First-principles data

| Crystal | Symmetry | Functional | Remark | Formation energy [eV per atom] |
|---|---|---|---|---|
| CoNi7Si3Ge | Pm | RPBE | doubtful: it includes the strain energy of another functional's geometry | -0.38 |